Simulation summary

According to r²SCAN, Mn$_{2}$Ge in P$\bar{6}$2m, hexagonal has a volume of 14.1 Å3/atom.